First-principles data

an extra Mo atom in amorphous Y2Si2O7, charge +3, Fermi level at mid-gap, mean over cells' lowest sites
functional: HSE06 on r²SCAN geometries
remark: not checked against measurements; a learned potential made the glass
solution energy referenced to the isolated Mo atom: -3.65 eV

dimolybdenum carbide (Mo2C) [Pbcn, no. 60], one N atom captured by the Mo monovacancy, N with 5 Mo in its coordination shell, host C pushed out of the lattice sites, energy to create the vacancy included, N supplied by N2 gas, Mo removed to a pure Mo reservoir
functional: RPBE on rescaled r²SCAN geometries
remark: not checked against measurements
solution energy E_sol excluding zero-point energy: 2.52 eV
ZPE-corrected solution energy (ZPE from r2SCAN): 2.55 eV

MoN [Pnma], Fe on Mo's site
functional: optB86b-vdW on r²SCAN geometries
remark: not checked against measurements; the perfect host can distort, which makes this less sure
solution energy of Fe relative to bulk Fe and bulk Mo: 1.17 eV

Ta4N5 [I4/m, no. 87], tungsten incorporated on the tantalum sublattice, rich limits from the elemental reference phases or the onset of spontaneous vacancy formation, neglecting secondary compound phases
functional: r²SCAN
remark: not checked against measurements
dissolution energy of W from bulk W (Ta-rich): 2.21 eV
dissolution energy of W from bulk W (N-rich): 0.25 eV

Ta5N6 [P63/mcm, no. 193], nickel incorporated on the nitrogen sublattice
functional: RPBE on r²SCAN geometries
remark: not checked against measurements
E_sol(Ni) vs. bulk Ni and N2: 2.60 eV

interstitially incorporated Au in amorphous Si3N4, charge 0 e, most stable site in each amorphous cell, cell-averaged
functional: HSE06 on r²SCAN geometries
remark: not checked against measurements; a learned potential made the glass; the guest binds to a flaw of the glass in some cells
solution energy referenced to the isolated Au atom: -0.37 eV

diniobium nitride (Nb2N) [P-31m, no. 162], osmium interstitial
functional: PBEsol on r²SCAN geometries
remark: not checked against measurements
solution energy of Os relative to bulk Os: 5.46 eV

rhodium silicide (RhSi) [Pnma, no. 62], potassium incorporated on the silicon sublattice, rich limits from the elemental reference phases or the onset of spontaneous vacancy formation, neglecting secondary compound phases
functional: RPBE on r²SCAN geometries
remark: not checked against measurements
dissolution energy of K from bulk K (Rh-rich): 4.10 eV
dissolution energy of K from bulk K (Si-rich): 5.68 eV

hafnium carbide (HfC) [Fm-3m, no. 225], zinc incorporated on the hafnium sublattice
functional: RPBE on r²SCAN geometries
remark: not checked against measurements
solution energy of Zn relative to bulk Zn and bulk Hf: 6.28 eV

an extra Ni atom in amorphous Ni55W45, relaxed from the largest voids, mean over sites
functional: RPBE on r²SCAN geometries
remark: not checked against measurements; a learned potential made the glass
solution energy referenced to bulk Ni: 0.17 eV

interstitially incorporated Rh in amorphous SrTiO3, charge q = +1, E_F − E_VBM = E_g/2, mean of the per-cell minimum-energy sites
functional: DD-PBE0 on r²SCAN geometries
remark: not checked against measurements; a learned potential made the glass
solution energy referenced to the isolated Rh atom: -3.59 eV

Nb4N3 [I4/mmm, no. 139], nickel interstitial
functional: r²SCAN
remark: not checked against measurements
solution energy of Ni relative to bulk Ni: 2.06 eV